We ran rev-vdW-DF2 on the surface reaction cyclo[CH(SiH)CHCHCHCH]* → (C5H5)* + SiH* over the Si-terminated (10-12) plane of NbSi2 and found that its Si-C distance in the transition state (breaking bond) is 2.57 Å, its magnitude of the transition state's imaginary frequency (rigid slab) is 92 cm-1, its net Bader charge on the adsorbate in the transition state is -0.59 e and its zero-point correction to the forward barrier is 0.00 eV. When the reaction cyclo[CH(SiCl)CHCHCHCH]* → (Cp)* + SiCl* on Ru/Si-terminated CsCl-type RuSi(110) is calculated with rev-vdW-DF2, the Si-C distance in the transition state (breaking bond) is 2.56 Å, the magnitude of the transition state's imaginary frequency (rigid slab) is 49 cm-1, the net Bader charge on the adsorbate in the transition state is -0.27 e and the zero-point correction to the forward barrier is -0.02 eV. When cyclo[CH(SiH3)CHCHCHCH]* -> (Cp)* + SiH3* on Co/Si-terminated CoSi2(110) is calculated with rev-vdW-DF2 (remark: it probably has a faster way to split), the Si-C distance in the transition state (breaking bond) is 2.29 Å, the magnitude of the transition state's imaginary frequency (rigid slab) is 334 cm-1, the net Bader charge on the adsorbate in the transition state is -1.81 e and the zero-point correction to the forward barrier is -0.09 eV. When the reaction cyclo[CH(SiCl3)CHCHCHCH]* → (Cp)* + SiCl3* on Si-terminated tetragonal MoSi2(112) is calculated with rev-vdW-DF2 (remark: the saddle is mainly another motion than the bond's breaking), the Si-C distance in the transition state (breaking bond) is 2.11 Å, the magnitude of the transition state's imaginary frequency (rigid slab) is 30 cm-1, the net Bader charge on the adsorbate in the transition state is -0.55 e and the zero-point correction to the forward barrier is -0.05 eV.